| compound | system | method | remark | QCC C_Q for Zn-67 [MHz] | EFG asymmetry parameter η |
|---|---|---|---|---|---|
| low-density a-InGaZnO<sub>4</sub> model with ρ = 5.53 g·cm⁻³ | Zn atom (bonded to 4 O at 1.95 to 1.99 Å), defect-free, melt-quenched sample 8 | r²SCAN | such values missed their lab check; a learned potential made the glass | -14.0 | 0.78 |